Formula, Case, Functional, Remark, net Bader charge on the Hf atom [e], "Q_Bader(ligands, total) [e]", Outward displacement of the Hf atom [Å], Bond length from the Hf atom to its nearest bonded surface atom [Å], Residual coordination number of the Hf atom to the surface
fluorine-terminated m-HfO2(-111) with a F surface density of 18.3 nm⁻², "top Hf atom (originally bonded to already come out onto the surface, 6.3 Å from its site, and has 6 F) carrying 1 acac (the surface has 1 F fewer), restructured surface, 1.31 nm² supercell", r2SCAN+rVV10, "the surface has many rebuilt forms, and lower ones may exist; the surface is metastable, as it has a lower form", 2.83, -0.50, -0.30, 2.06, 3